Computed values

According to PBEsol on HSE06 geometries, interstitial H complexed with a Sr-on-Hf substitution in ferroelectric orthorhombic hafnium oxide (charge 0, spin 1/2, about C1 symmetry, nucleus: Hf with 7 O at 2.01 to 2.26 Å, 2.08 Å from the atom with the most spin) (remark: this charge is never the stable one; the electron may be partly the host's own; the isotropic part lacks core polarization) has a ¹⁷⁷Hf isotropic hyperfine parameter a_iso of -18.9 MHz and a dipolar ¹⁷⁷Hf hyperfine coupling constant T (A∥ = a_iso + 2T) of -0.68 MHz.